Computed values

formula	case	theory	remark	result
a C dangling bond (backed by three Si) near the interface of SiO2 on the polar faces of 4H-SiC (model 4)	0.8 Å into the 4H-SiC from interface 2, the C face, (000-1), of 4H-SiC against SiO2, total charge 0, reaction: C• + H2 → C-H + H	r2SCAN+rVV10	one path at one site in one model; the same calculation in HSE06 missed its lab check	initial-state energy on the reaction path, measured from the bare neutral dangling bond and isolated H2 0.16 eV; ΔETS vs. DB⁰ + H2(g) 0.76 eV; FS energy referenced to the separated reactants, neutral dangling bond and gas-phase H2 0.20 eV; reaction energy from isolated reactants to isolated products 0.28 eV
•Si≡Si3 defect near the SiO2/Si(001) interface in model 3	0.8 Å into the Si from interface 2, total charge 0, reaction: Si• + H2 → Si-H + H	HSE06	one path at one site in one model; this method missed its lab check	initial-state energy on the reaction path, measured from the bare neutral dangling bond and isolated H2 0.30 eV; ΔETS vs. DB⁰ + H2(g) 1.38 eV; reaction energy from isolated reactants to isolated products 1.17 eV